Computed values

CePbRb<sub>2</sub>Se<sub>4</sub> (P2/m) by r²SCAN+rVV10 -> electron effective mass 20.00 m_0
ordered Mg<sub>0.2</sub>Cd<sub>0.8</sub>Te (I-4m2) by r²SCAN+rVV10 -> electron effective mass 0.13 m_0
Au3NbSe4 (P-43m) by r²SCAN+rVV10 -> electron effective mass 0.24 m_0
Pb<sub>3</sub>CsCl<sub>7</sub> (C2/m) by r²SCAN+rVV10 -> electron effective mass 0.54 m_0
Sr<sub>4</sub>SiP<sub>4</sub> (P-43n) by r²SCAN+rVV10 -> electron effective mass 1.10 m_0
InLiK<sub>2</sub>As<sub>2</sub> (Cmce) by r²SCAN+rVV10 -> electron effective mass 0.17 m_0
MoVSrO<sub>6</sub> (P1) by r²SCAN+U -> electron effective mass 6.30 m_0
PbRb<sub>2</sub>P<sub>2</sub>O<sub>7</sub> (C2/c) by r2SCAN meta-GGA -> electron effective mass 1.20 m_0
AgNdBaS<sub>3</sub> (Cmcm) by r²SCAN+rVV10 -> electron effective mass 0.71 m_0
RhAsS (Pmn2<sub>1</sub>) by r2SCAN meta-GGA -> electron effective mass 0.46 m_0
V<sub>2</sub>CoO<sub>6</sub> (C2/c) by r²SCAN+U -> electron effective mass 5.80 m_0
Ti<sub>3</sub>O<sub>5</sub> (C2/m) by r²SCAN+U -> electron effective mass 2.50 m_0
PdAgCl<sub>4</sub> (P-1) by r²SCAN+rVV10 -> electron effective mass 4.40 m_0
NaK<sub>5</sub>I<sub>6</sub> (C2/m) by r²SCAN+rVV10 -> electron effective mass 0.34 m_0
TlBa3IrO6 (R-3c) by r2SCAN meta-GGA -> electron effective mass 0.87 m_0
ordered Cs<sub>0.5</sub>Rb<sub>0.5</sub>BCl<sub>4</sub> (P-3) by r²SCAN+rVV10 -> electron effective mass 0.47 m_0